Computed values

At the MACE-MPA-0 (machine-learned potential) level, Zn2HfSiO6 (R3) (remark: without LO-TO splitting) shows a highest zone-center phonon of 672 cm⁻¹.
At the SevenNet-l3i5 (machine-learned potential) level, SMoO6 (P21/m) (remark: without LO-TO splitting) shows a highest zone-center phonon of 1217 cm⁻¹.
At the MACE-MPA-0 (machine-learned potential) level, Ti12In2TlSn intermetallic (P-6m2) (remark: without LO-TO splitting) shows a highest zone-center phonon of 190 cm⁻¹.
According to PET-OMat-S (machine-learned potential), HfMoCo4 (F-43m) (remark: without LO-TO splitting) has a highest zone-center phonon of 340 cm⁻¹.